DFT results

LiCsTe [Pnma] by HISS → calculated min. direct gap 3.326 eV
Zr2C [C2/m] by HSE06 hybrid DFT → density of states within about 0.4 eV of the Fermi energy 0.451 states/eV per atom
Zr3N4 [R-3m] by DD-RSH-CAM → calculated E_gap 1.91 eV; vs experimental value: Zr3N4 (cubic Th3P4 type, I-43d): band gap 1.6 eV (direct; spectroscopy combined with theory, soft X-ray spectroscopy)
BiLiSr [P-6m2] by optB88-vdW → formation energy per atom -0.79 eV per atom
cotunnite (PbCl2) [Pnma], at 8 GPa by r2SCAN meta-GGA → d_max from Pb to its first coordination shell 2.966 Å, volume strain εV -15.18 %
SiC3O8 [C2] by r2SCAN meta-GGA → formation energy per atom -1.41 eV per atom
ScPdAs [F-43m] by v2-sregTM → directionally averaged hole effective mass (harmonic mean) 0.207 m_0
HgLuOS [Cmme] by HSE06 hybrid DFT (remark: without LO-TO splitting) → top zone-centre optical mode 527 cm-1
ScCN2F [Cmcm] by HSE06 hybrid DFT → calculated E_gap 3.16 eV
TaBiCaBaO6 [R3] by SOGGA11-X → V/N 15.3 Å³ per atom
SnSi3CGe3 [Pm] by r2SCAN meta-GGA → formation energy per atom 0.33 eV per atom
Sr2CdBi2 [Cmc21] by WC → formation energy per atom -0.80 eV per atom